DFT results

Q: What does r2SCAN give for Ag2Au2LaLi3 [C2/m] (remark: doubtful: it includes the strain energy of another functional's geometry)?
A: The formation energy referenced to the R-3m phases of Li3LaAg4 and Li3LaAu4 is -48.46 meV per atom.